Calculated properties

Crystal, Space group, Case, Functional, Theoretical Eg [eV], expt.
C1 F2 In2, P-3m1, -, HISS+SOC, 1.03, -
Cd1 Cu2 Se2 Si1 Te2, C2, -, evGW0@r2SCAN, 0.92, -
C4 Si2 Ti3 V3, P3m1, lattice parameters set to Ti3Ta3C4Si2 values, hybrid DFT (HSE06), 0.00, -
4H-Ge, -, under uniaxial strain of -1.6% in the [11-20] direction, hybrid DFT (HSE06), 0.56, -
C3 Nb2 V2, R3m, -, MGGAC, 0.00, -
Ag3 Al1, Pmm2, lattice parameters set to Ag3In values, WC, 0.00, -
ZnSb2, Pna21, -, DFT (r2SCAN), 0.92, -
Ag1 Sb1 Sr1, P63/mmc, -, DFT (r2SCAN), 0.23, -
Rh5 Ta3, Cmmm, -, DFT-PBEsol, 0.00, -
wolframite-type MgWO4, P2/c, -, hybrid DFT (HSE06), 4.95, "band gap = 4.06 eV (wolframite, direct, optical absorption)"
eta-AuSn4, Ccce, -0.8% (001) biaxial strain, DFT (LDA), 0.00, -
B1 Ga2 N5 Sc2, Imm2, -, DD-RSH-CAM, 3.49, -
Mg1 Pb3 S2 Se2, R-3m, lattice parameters set to Pb3CdS2Se2 values, hybrid DFT (HSE06), 0.86, -
ZrTi3Cu4, P4mm, on the lattice of ZrTi3Au4, TM, 0.00, -
ilmenite-type LiNbO3, R-3, -, DFT-PBEsol, 3.96, LiNbO3 (R3c): optical gap = 3.8 eV (optical absorption)
MoVC, P21/m, -, hybrid DFT (HSE06), 0.00, "MoVC (hexagonal): band gap = 0 eV (a metal, no gap)"